Computed values

The intrinsic stacking fault on (111) in indium(III) antimonide [F-43m] (under 2% tensile biaxial strain in the plane) was studied in LDA on r2SCAN geometries, where its step in an electron's potential energy across the fault (going towards the cation face) equals 0.005 eV. Within PBEsol on r2SCAN geometries, the I2 stacking fault on (0001) in silicon carbide [P63mc] is found to have a step in an electron's potential energy across the fault (going towards the cation face) of -0.250 eV. The I1 stacking fault on (0001) in InAs [P63mc] was studied in PBEsol on r2SCAN geometries, where its step in an electron's potential energy across the fault (going towards the cation face) equals -0.008 eV. The coherent twin boundary on (111) in GaN [F-43m] (a rotation twin) was studied in PBEsol on r2SCAN geometries, where its step in an electron's potential energy across the fault (going towards the cation face) equals 0.081 eV. The coherent twin boundary on (111) in BAs [F-43m] (a rotation twin, under 2% compressive biaxial strain in the plane) was studied in PBEsol on r2SCAN geometries, where its step in an electron's potential energy across the fault (going towards the cation face) equals -0.018 eV. Within PBEsol on r2SCAN geometries, the I1 stacking fault on (0001) in BeO [P63mc] is found to have a step in an electron's potential energy across the fault (going towards the cation face) of -0.135 eV. The I2 stacking fault on (0001) in aluminum nitride [P63mc] (under 2% tensile biaxial strain in the plane) was studied in PBEsol on r2SCAN geometries, where its step in an electron's potential energy across the fault (going towards the cation face) equals -0.685 eV. The extrinsic stacking fault on (111) in AlAs [F-43m] was studied in HSE06 on r2SCAN geometries, where its step in an electron's potential energy across the fault (going towards the cation face) equals 0.052 eV.